compound	symmetry	functional	average nearest-neighbor distance around Nb (CN = 8) [Å]
Ti₆NbV₂Zn₃	Cmmm, No. 65	DFT-PBEsol	2.697
Ti₆Nb₂VZn₃	Cmmm, No. 65	DFT-PBEsol	2.723
TaNbMo8	P-1	DFT-r2SCAN	2.771